DFT results

Calculations on the (001) surface of kusachiite (copper bismuthate) with DFT (r2SCAN) (remark: on (001), next to Cu and O) yield a r2SCAN activation energy for H2 dissociation from the gas phase of 0.92 eV, an energy of dissociatively adsorbed H2 with adjacent fragments, using the r²SCAN functional of 0.45 eV and an energy of the H2 dissociation transition state with the r2SCAN functional of 0.92 eV.

With DFT (r2SCAN), we obtain for the (0001) surface of copper germanide (P6_3/mmc) (remark: on (0001), next to Cu) a r2SCAN activation energy for H2 dissociation from the gas phase of 0.73 eV, an energy of the H2 dissociation transition state with the r2SCAN functional of 0.73 eV and an energy of dissociatively adsorbed H2 with adjacent fragments, using the r²SCAN functional of -0.37 eV.

With DFT (r2SCAN), we obtain for the (100) surface of Pd2Dy2Ge3 (Cmcm) (remark: on (100), with the saddle 0.04 eV below the gas) a r2SCAN activation energy for H2 dissociation from the gas phase of 0 eV.

Calculations on the (110) surface of Co2FeB (Pnma) with DFT (r2SCAN) (remark: on (110), with the saddle 0.11 eV below the gas) yield a r2SCAN activation energy for H2 dissociation from the gas phase of 0 eV.

With DFT (r2SCAN), we obtain for the (0001) surface of Be3Nb (R-3m) (remark: on the NbBe2 side of (0001), with the saddle 0.18 eV below the gas) a r2SCAN activation energy for H2 dissociation from the gas phase of 0 eV.

Calculations on the (0001) surface of NiMoP2 (P6_3/mmc) with DFT (r2SCAN) (remark: on (0001), with the saddle 0.55 eV below the gas) yield a r2SCAN activation energy for H2 dissociation from the gas phase of 0 eV.

Calculations on the (01-18) surface of CuLuO2 (R-3m) with DFT (r2SCAN) (remark: on (01−18), with the saddle 0.42 eV below the gas) yield a r2SCAN activation energy for H2 dissociation from the gas phase of 0 eV.

With DFT (r2SCAN), we obtain for the (130) surface of Zr3GeN (Cmcm) (remark: on (130), with the saddle 0.33 eV below the gas) a r2SCAN activation energy for H2 dissociation from the gas phase of 0 eV.

With DFT (r2SCAN), we obtain for the (110) surface of IrMgO4 (P2/c) (remark: on (110), nearest to O) a r2SCAN activation energy for H2 dissociation from the gas phase of 0.516 eV and a H2 dissociation barrier relative to the adsorbed molecule at the r2SCAN level of 0.72 eV.

Calculations on the (001) surface of CuMg4 (C2/m) with DFT (r2SCAN) (remark: on (001), next to Mg) yield a r2SCAN activation energy for H2 dissociation from the gas phase of 0.888 eV, an energy of the H2 dissociation transition state with the r2SCAN functional of 0.89 eV and an energy of dissociatively adsorbed H2 with adjacent fragments, using the r²SCAN functional of -0.19 eV.

With DFT (r2SCAN), we obtain for the (131) surface of Ga2Mg4Y (Cmmm) (remark: on (131), next to Y) a r2SCAN activation energy for H2 dissociation from the gas phase of 0.116 eV, a H2 dissociation barrier relative to the adsorbed molecule at the r2SCAN level of 0.31 eV and an energy of the H2 dissociation transition state with the r2SCAN functional of 0.12 eV.

Calculations on the (001) surface of BiNi2Gd5 (I4/mcm) with the study of a molecule's splitting in DFT (r2SCAN, on a path from the gas that only a learned potential relaxed) (remark: on the Gd side of (001)) yield a r2SCAN activation energy for H2 dissociation from the gas phase of 0 eV.